Simulation summary

According to DFT (PBEsol), a (110) slab of Ti-Pd compound Ti₅Pd₃ (P4/mmm) (10.2-Å-thick slab) has a surface energy of 2.10 J/m2. At the HISS level, a (110) slab of Fe-Al compound Fe₂Al (I4/mmm) (10.1-Å-thick slab) (remark: doubtful: it includes the strain energy of another functional's geometry) shows a surface energy of 1.75 J/m2. According to vdW-DF3-opt2, a (100) slab of yttrium tantalate (Pmn2₁) (8.9-Å-thick slab) (remark: doubtful: it includes the strain energy of another functional's geometry) has a surface energy of 1.26 J/m2. According to PBEsol+D3(BJ), a (010) slab of strontium copper indium selenide (SrCuInSe₃) (P2₁/m) (8.1-Å-thick slab) (remark: doubtful: it includes the strain energy of another functional's geometry) has a surface energy of 0.78 J/m2. According to r2SCAN meta-GGA, a (010) slab of Zr-Zn-Al compound Zr₂ZnAl (Amm2) (8.4-Å-thick slab) has a surface energy of 1.82 J/m2. At the PET-MAD-S 1.6 (machine-learned potential) level, a (001) slab of gallium(II) sulfide (Pnnm) (10.9-Å-thick slab) shows a surface energy of 0.64 J/m2. At the HSE06 hybrid DFT level, a (001) slab of barium zinc selenide (BaZnSe₂) (Pnma) (22.8-Å-thick slab) shows a surface energy of 0.50 J/m2. According to N12, a (001) slab of lithium beryllium nitride (LiBeN) (P2₁/c) (11.8-Å-thick slab) has a surface energy of 2.53 J/m2.